| Formula | System | Method | Remark | d_min(Ga_ads-Ru_surf) [Å] |
|---|---|---|---|---|
| GaCl₃ adsorbed on the clean Ru(0001) surface | undissociated, 0.99 molecules/nm² | rev-vdW-DF2 | at best metastable, as a reacted form is lower in r2SCAN+rVV10 | 2.56 |
| GaCl₃ on an initially clean (110) surface of RuAl | coverage 1.00 per nm², reacted: split into GaCl (on Ru) and 2 × Cl (on Al and Ru), 2 Ga-Cl bonds opened | rev-vdW-DF2 | - | 2.41 |